Calculated properties

crystal; space group; system; method; remark; result
Co2PtNiCu4; P3m1, no. 156; (11-20)-oriented surface, 5.1 Å film; r2SCAN+rVV10; doubtful: it includes the strain energy of another functional's geometry; surface energy per unit area 2.25 J/m^2
Sr2MgAu; P4/mmm; (110) surface, 8.1 Å film; DFT-PBEsol; -; surface energy per unit area 0.55 J/m^2
PtSSe; C2/m, no. 12; 2D slab, 4 layers; HSE12; -; electron affinity 4.51 eV
Hf2CrMn3; R-3m, no. 166; -; DFT-PBEsol; -; calculated band gap 0.00 eV